crystal & symmetry & case & functional & result \\
\hline
BiMg2GaO6 & R3 & carriers: electrons & PBEsol, with HSE06's band energies & percentage of n-type resistivity due to acoustic-phonon scattering, rounded to the nearest 5% 0.00 %; electron density-of-states effective mass (HSE06) 0.40 mₑ \\
MoSe$_{2}$ (molybdenum diselenide) & P$\bar{6}$m2 & carriers: electrons & PBEsol, with HSE06's band energies & percentage of n-type resistivity due to acoustic-phonon scattering, rounded to the nearest 5% 15 %; electron density-of-states effective mass (HSE06) 1.51 mₑ \\
wurtzite silicon carbide & - & carriers: electrons & PBEsol, with HSE06's band energies & percentage of n-type resistivity due to acoustic-phonon scattering, rounded to the nearest 5% 25 %; electron density-of-states effective mass (HSE06) 0.56 mₑ \\
MgZn$_{7}$Se$_{8}$ & F$\bar{4}$3m & - & PBEsol, with HSE06's band energies & percentage of n-type resistivity due to acoustic-phonon scattering, rounded to the nearest 5% 0.00 %; τ$_{m}$ (electrons) 53 fs; electron mobility μ$_{e}$ along the most favorable axis, from full electron–phonon matrix elements 630 cm² V⁻¹ s⁻¹; thermopower magnitude at an electron density of 10¹⁸ cm⁻³ from the same model 220 μV K⁻¹; electron density-of-states effective mass (HSE06) 0.14 mₑ; electron mobility weighted by the density-of-states effective mass to the power 3/2 33 cm² V⁻¹ s⁻¹ \\
BaBi$_{2}$O$_{6}$ & P$\bar{3}$1m & - & PBEsol, with HSE06's band energies & percentage of n-type resistivity due to acoustic-phonon scattering, rounded to the nearest 5% 0.00 %; τ$_{m}$ (electrons) 14 fs; electron mobility μ$_{e}$ along the most favorable axis, from full electron–phonon matrix elements 58 cm² V⁻¹ s⁻¹; thermopower magnitude at an electron density of 10¹⁸ cm⁻³ from the same model 360 μV K⁻¹; electron density-of-states effective mass (HSE06) 0.47 mₑ; in-plane (basal) mobility of electrons in a uniaxial crystal 58 cm² V⁻¹ s⁻¹ \\
Th3P4-type hafnium(IV) nitride & - & - & PBEsol, with HSE06's band energies & percentage of n-type resistivity due to acoustic-phonon scattering, rounded to the nearest 5% 10 %; τ$_{m}$ (electrons) 96 fs; electron mobility μ$_{e}$ along the most favorable axis, from full electron–phonon matrix elements 400 cm² V⁻¹ s⁻¹; thermopower magnitude at an electron density of 10¹⁸ cm⁻³ from the same model 380 μV K⁻¹; electron density-of-states effective mass (HSE06) 0.65 mₑ; electron mobility weighted by the density-of-states effective mass to the power 3/2 210 cm² V⁻¹ s⁻¹ \\
Cd$_{3}$BeTe$_{4}$ & I$\bar{4}$2m & carriers: electrons & PBEsol, with HSE06's band energies & percentage of n-type resistivity due to acoustic-phonon scattering, rounded to the nearest 5% 0.00 %; electron density-of-states effective mass (HSE06) 0.13 mₑ \\